cadmium-doped ZnO, rocksalt phase, doping level 4.17% of cation sites (stress-free, one quasi-random Zn46Cd2O48 cell) was studied in r2SCAN+rVV10, where its volume per cation site equals 19.53 Å3.